Simulation summary

orthorhombic NaVF₅ (Pnma) by DFT-r2SCAN → largest atomic spin magnetic moment 0.980 Bohr magnetons